Calculated properties

## Sr$_{14}$(O$_{2}$)$_{15}$ in P$\bar{1}$, No. 2
G₀W₀@r2SCAN, before the exciton results
calculated E$_{g}$ (G0W0, no excitonic correction): 2.26 eV

## MnU2O6 in P42/mnm
DFT (PBEsol) results
formation energy per atom: -2.7 eV per atom

## BaFeNiAs$_{2}$ in P4/nmm, No. 129
DFT (r2SCAN) results
V/N: 21 Å³/atom

## Sr$_{2}$TaN$_{3}$ in Cmc2$_{1}$, No. 36
DFT (r2SCAN) results
calculated energy band gap: 2.7 eV

## FeCr(BO$_{3}$)$_{2}$ in R$\bar{3}$, No. 148, transition: Curie
r2SCAN+U fit to orders, mean field results
mean-field T$_{C}$ from exchange constants fitted to the energies of magnetic configurations: 230 K

## CaAlSiH in P3m1, No. 156
DD-r2SCANH results
excess of the smallest direct bandgap over the fundamental bandgap at the DD-r2SCANH level: 0.81 eV

## Sr$_{2}$MnVO$_{6}$ in Fm$\bar{3}$m, No. 225
DFT (r2SCAN) results
largest local moment: 2.22 μ_B
magnetisation μ$_{0M}$: 0.21 T
absolute spin polarisation at the Fermi level: 97 %
energy change from FM to the most stable non-FM ordering: 54 meV per magnetic atom

## Sr$_{2}$CrGeO$_{6}$ in P4/mmm, No. 123
r2SCAN+U results
density: 5.93 g/cm^3
formation energy with respect to competing phases: 67 meV per atom

## MnFeIrO$_{6}$ in P4$_{2}$nm, No. 102
DFT (r2SCAN) results
formation energy per atom: -1.5 eV per atom

## Li$_{5}$Nb$_{3}$O$_{6}$F$_{3}$ in P$\bar{6}$2m, No. 189
DFT (r2SCAN) results
density: 4.57 g/cm^3
formation energy with respect to competing phases: 48 meV per atom
cohesive energy (E$_{coh}$): 5.55 eV per atom
DOS(E$_{F}$): 0.13 per eV per atom

## Cs2SnI in I-4
r2SCAN+rVV10 results
V/N: 52 Å³/atom

## NiVSe2 in P2/c
DFT (r2SCAN) results
V/N: 17 Å³/atom